Calculated properties

Compound & Symmetry & Case & Functional & Density of states within about 0.4 eV of the Fermi level [states/eV per atom] & Largest spin moment on one atom [μB] \\
\hline
VSe2 & P-3m1 & spins ferromagnetic & LDA & 0.651 & 0.000 \\